Computed values

ωB97M-V//ωB97X-D3(BJ) gives the gas-phase dissociation ZrI3⁺ → ZrI2 + I⁺ (remark: not checked against measurements; includes a large, rough spin-orbit shift) a 0 K dissociation energy of 6.37 eV. optB88-vdW//rev-vdW-DF2 predicts that Al(CH3)2 adsorbed on Al-terminated θ-CuAl2(001) (remark: the same calculation in rev-vdW-DF2 missed its lab check) has a formation energy (reference species: Al(s), CH4(g), H2(g)) of 0.66 eV. DFT-r2SCAN predicts that an O atom (bonded to 1 Ga and 2 Zn; 2.93 Å from the defect) at an O vacancy (charge 0; the missing O was bonded to 2 Ga and 1 Zn; nearest metals In at 2.1 Å, Zn at 2.1 Å, Ga at 2.2 Å, Ga at 2.9 Å and In at 3.2 Å) in amorphous-phase InGaZnO4 (remark: not checked against measurements; a learned potential made the glass; with the core hole its sign may differ) has an initial-state oxygen 1s core-electron binding energy minus its mean value in the film without defects of 0.23 eV and an initial-state ΔBE(O 1s) vs. the same atom without the defect of 0.61 eV. DFT (LDA) predicts that polar orthorhombic (Pca21) Hf0.5Zr0.5O2 with Ca on 3.12% of the cation sites and compensating vacancies on 1.56% of the O sites ((111) film at +2% biaxial strain, one quasi-random Zr16Hf15CaO63 cell, single domain, axis 1 the long one and 3 along the polarization as counted from fluorite) (remark: not checked against measurements) has a stiffness coefficient C11 of 325 GPa, a stiffness coefficient C22 of 382 GPa, a stiffness coefficient C33 of 381 GPa, a stiffness coefficient C23 of 127 GPa, a stiffness coefficient C13 of 108 GPa and a stiffness coefficient C12 of 138 GPa. rev-vdW-DF2 predicts that Si-terminated TiSi(210) (lattice constants b < c < a) with adsorbed CCHCHCHCC has a closest C(ads)–Ti(surf) contact of 1.98 Å, a closest C(ads)–Si(surf) contact of 1.82 Å, a longest C-C bond length in the adsorbate of 1.42 Å and a maximum C–H bond distance in the adsorbate of 1.10 Å. HSE06 at r2SCAN's lattice predicts that an O–vacancy defect pair (O_N–V_Al) in aluminum nitride AlN (defect charge -2, Cs point symmetry) has a ⟨d(O–Al)⟩ over 3 Al neighbors of the defect O of 1.821 Å. optB86b-vdW on r2SCAN geometries predicts that Co on the B site (Co_B) in hexagonal titanium boride TiB2 in P6/mmm, no. 191 (remark: not checked against measurements; may not be converged with the cell's size) has a Co impurity formation energy, referenced to bulk Co and bulk B of 3.71 eV. B3LYP-D4/C-PCM gives the aqueous cleavage of the Si-O bond of Si(OSiH3)2(CH3)-OSiH3 (a cluster model of a low-k organosilicate) by water (helped by H2PO4⁻) (3 additional explicit water molecules, 1 M etchant, associative mechanism) (remark: this method missed its lab check) a free energy difference at 25 °C between the two points that fix the ωB97M-V barrier (upper minus lower) of 84.8 kJ/mol. harmonic transition-state theory on RPBE//rev-vdW-DF2 predicts that H atom transfer from adsorbed HCHO to the Si-terminated (112) surface of tetragonal WSi2, leaving HCO* has a lg(k_fwd/s⁻¹) at 200 °C of 1.0, a lg(k_fwd/s⁻¹) at 300 °C of 3.1, a lg(k_fwd/s⁻¹) at 400 °C of 4.6, a log₁₀(k_−1/s⁻¹), reverse step, per site with θ = 1 for each reacting adsorbate, T = 300 °C of 4.7 and a log10 γ at 300 °C, γ = reaction probability per gas-surface collision of -3.9. DFT-PBEsol predicts that interstitial C atom at the (101) twin interface of TiSi2 (C54) (Γ = 1/0.80 atoms/nm², orthorhombic axes labelled so that a < b < c) (remark: not checked against measurements) has a segregation energy of the most favorable segregation site, with respect to an interstitial site in bulk TiSi2 (negative for binding) of -0.94 eV. DFT-r2SCAN predicts that the Si vacancy on Ni/Si-terminated fluorite NiSi2(110) (unreconstructed surface) (remark: not checked against measurements; which defect holds an off-stoichiometry is unsure; this ideal face wouldn't be stable in equilibrium) has an effective formation energy for the stoichiometric composition of the bulk at 300 °C, relative to that bulk of 1.29 eV. r2SCAN+rVV10 predicts that a shorted capacitor of tetragonal (P4mm) PbTiO3 (001) between SrO-ended SrRuO3(001) electrodes (17 cation planes thick, ending in TiO2, at -1% biaxial strain, cubic perovskite SrRuO3 strained to fit the film, abrupt single-domain model) (remark: not checked against measurements; sensitive to spin; carriers spilled into the film in r2SCAN+rVV10, so barriers and fields reflect a pinned band edge, not the interface) has an Ez in the film (+z along the out-of-plane polarization) of -5.5 MV/cm.